Computed values

[DFT-HSE06] thallium chloride TlCl2 (I4_1/a, No. 88): calculated band gap = 2.97 eV
[DFT-r2SCAN] copper manganese iridium oxide Cu3Mn4IrO12 (P1, No. 1) (remark: the magnetic order is undecided): maximum local magnetic moment = 3.24 Bohr magnetons, μ_0M_s = 0.24 T, magnetic energy difference ΔE = E_other − EFM (lowest-energy other order) = -26 meV per magnetic atom
[DFT-PBE] lutetium iron boride LuFe3B2 (P6/mmm, No. 191): formation energy from the elements = -0.39 eV/atom
[DFT-r2SCAN] cesium copper iodide CsCuI2 (I-42d, No. 122): V/N = 39.5 A^3/atom
[DFT-HSE06] Cs4MnPF3 (P4/nmm, No. 129): electronic band gap at the HSE06 level = 1.11 eV
[DFT-r2SCAN] hafnium niobium boride HfNb3B4 (Pmm2, No. 25): formation energy from the elements = -0.84 eV/atom
[r2SCAN+rVV10] LaNI (C2/m): ρ = 5.60 g/cm3, energy above the convex hull of competing phases = 73 meV per atom, E_coh per atom = 5.00 eV/atom
[DFT-PBE] titanium cobalt boride Ti3CoB2 (Amm2, No. 38): net magnetic moment μ = 0.05 Bohr magnetons per atom
[DFT-HSE06] wulfenite (PbMoO4) (I41/a): calculated direct band gap = 3.76 eV
[an optimally tuned hybrid (PBE-based, with a spin-orbit correction)] cesium thallium fluoride CsTl3F4 (R3m, No. 160): calculated energy difference ΔEg between the smallest direct and fundamental band gaps using the optimally tuned (OT) hybrid = 0.00 eV
[r2SCAN0] lithium beryllium fluoride Li2BeF4 (Pnma, No. 62): net magnetic moment μ = 0.00 Bohr magnetons per atom
[r2SCAN+U] FePO4 (P1, No. 1): energy above the convex hull of competing phases = 38 meV per atom